## TaRu7 [P-6m2]
r²SCAN results
permittivity at 633 nm (ε1): -10
permittivity at 633 nm (ε2): 46

## chalcopyrite CuBS2
r²SCAN results
elastic constant (C11): 189 GPa
elastic constant (C12): 88.6 GPa
elastic constant (C13): 93.6 GPa
elastic constant (C33): 180 GPa
elastic constant (C44): 87.7 GPa
elastic constant (C66): 96.4 GPa

## LaY5Al4 [P4/mmm]
r²SCAN results
width of hyperbolic range: 0.00 eV
mean interband ε2 from 800 to 2500 nm: 34

## Mg2TeSe [R3m]
r2SCAN+rVV10 results
field gradient Vzz (Te): 6.52 ×10²¹ V/m²
field gradient's asymmetry (Te): 0.00
field gradient Vzz (Se): -3.58 ×10²¹ V/m²
field gradient's asymmetry (Se): 0.00